Calculated properties

When AsCdLaSe (Pmmn) is calculated with r2SCAN+rVV10, the computed electronic band gap is 0.33 eV.